First-principles data

| Formula | Functional | Remark | Migration barrier of the interstitial C (along [001]) [eV] | Migration barrier of the interstitial C (along [1-30]) [eV] |
|---|---|---|---|---|
| C diffusion along the Σ5 (310)[001] symmetric tilt grain boundary in fcc Cu | DFT-r2SCAN | this method missed its lab check | 0.76 | 1.15 |